the second intermediate in the aqueous cleavage of the Si-N bond of Si(NHSiH3)(NH2)2-NH2 (a cluster model of silicon nitride) by water, 3 further explicit waters, in pure water, associative path; at this point: adduct / ωB97M-V/SMD//B3LYP-D4 / Wiberg index of the scissile Si–N bond to the leaving group: 0.41 / q_IAO(central Si): 1.74 e / net atomic charge of the leaving N from IAO population analysis: -0.76 e / new-bond Si–O Wiberg index: 0.76
first transition state in the aqueous cleavage of the Si-N bond of Si(OH)3-NH2 (a cluster model of silicon nitride) by HF with acetic acid, 3 further explicit waters, etchant at 1 mol/L, its parts already together, associative path; at this point: Si-F forms / ωB97M-V/SMD//B3LYP-D4 / Wiberg index of the scissile Si–N bond to the leaving group: 0.55 / q_IAO(central Si): 1.91 e / net atomic charge of the leaving N from IAO population analysis: -0.80 e / WBI(Si–F, forming): 0.12